DFT results

compound  space group  system  method  remark  net spin moment of the cell [μB]  largest spin moment on one atom [μB]
Cd2GeAs4  Pnma  Mn substituting for As (4-fold site), 1 in 16  r²SCAN  doubtful: the moment doesn't fit the electron count, so bands are partly filled on this k-mesh  4.444  4.093